First-principles data

Within PBEsol on HSE06 geometries, Ti<sub>Hf</sub>-Sr<sub>Hf</sub> in m-HfO<sub>2</sub> (charge -1, spin 1/2, about C1 symmetry, nucleus: Hf with 7 O at 2.04 to 2.21 Å, 2.16 Å from the atom with the most spin) (remark: this charge is never the stable one) is found to have a Voronoi spin population of the atom of -0.005 electrons.